{"compound": "InSbSe2Te", "system": "sheet", "method": "DFT (PBEsol)", "computed widest DOS gap near the Fermi level E_F [eV]": 0.576, "computed occupied-unoccupied gap [eV]": 0.576}